Simulation summary

According to DFT-PBEsol, the band of the bend of OH bonded to Mo (mixed with the bend of OH bonded to Si; one mode per cell) at the reacting site after the step O-MoCl4* + H2O → O-MoCl3(OH)* + HCl (earlier: MoCl5 binds at O-H and loses Cl as HCl) on alpha-cristobalite SiO₂ (101) surface carrying 4.9 × 10¹⁴ single silanols/cm² (supercell cross-section 1.6 nm²) (remark: not checked against measurements; the product may have lower forms) has an infrared intensity (per cell, field normal to the surface) of 33 km/mol.
According to DFT-PBEsol, the band of the umbrella of CH3 bonded to N (mixed with the antisymmetric deformation of CH3 bonded to N; 3 modes per cell) at the reacting site after the step Si-H* + Hf(NEtMe)4 → Si-Hf(NEtMe)3* + HNEtMe on H–Si(111) (one Si–H bond per surface Si) (supercell cross-section 1.2 nm²) (remark: not checked against measurements; the product may have lower forms; rough, from few k-points) has an infrared intensity (per cell, summed over both in-plane directions) of 40 km/mol.
According to r2SCAN+rVV10, the band of the Al-O stretch of OH bonded to two Al (mixed with the bend of OH bonded to two Al; motion of the slab's own bonds; the higher in wavenumber of 2 such; one mode per cell) at the reacting site after the step O-H* + MoOCl4 → O-MoOCl3* + HCl on hydroxylated α-Al2O3(0001), with 15.3 bridging OH per nm² (1.4 nm² cell) (remark: not checked against measurements; the product may have lower forms; less sure, as it couples to atoms that were held) has an infrared intensity (per cell, field normal to the surface) of 4.1 km/mol.
According to r2SCAN+rVV10, the band of the Ge-H stretch of GeH bonded to three Ge (3 modes per cell) at the reacting site after the step Si2H6(g) → Si2H5* + H* (at two bonded surface atoms (bare Ge and bare Ge)) on otherwise H-terminated Ge(110) (supercell cross-section 1.4 nm²) (remark: not checked against measurements; this method's intensities are noisy on Si and Ge, and weak ones by twofold or more; the product may have lower forms) has an infrared intensity (per cell, field normal to the surface) of 45 km/mol.
According to DFT-PBEsol, the band of the torsion of OH bonded to Hf (3 modes per cell) on hydroxylated m-HfO₂(-111) surface (coverages in nm⁻²: terminal OH 2.3, bridging OH 2.3, H₂O 2.3) (supercell cross-section 1.3 nm²) (remark: not checked against measurements) has an infrared intensity (per cell, field normal to the surface) of 0.4 km/mol.
According to HSE06-D3(BJ), the band of the antisymmetric N-H stretch of hydrogen-bonded NH2 bonded to Si (6 modes per cell) on (10-10) surface of β-Si₃N₄ bearing 4.5 NH₂ and 4.5 NH per square nanometer (supercell cross-section 1.3 nm²) (remark: not checked against measurements) has an infrared intensity (per cell, field normal to the surface) of 1.4 km/mol.
According to DFT-PBEsol, the band of the Al-N stretch of NH2 bonded to Al and Hf (mixed with the motion of the slab's own bonds; one mode per cell) at the reacting site after the step N-H* + Hf(NMe2)4 → N-Hf(NMe2)3* + HNMe2 on AlN(10-10) fully covered with Al–NH₂ and N–H groups (one adsorbate per top-layer Al or N) (supercell cross-section 0.9 nm²) (remark: not checked against measurements; the product may have lower forms; rough, from few k-points) has an infrared intensity (per cell, summed over both in-plane directions) of 25 km/mol.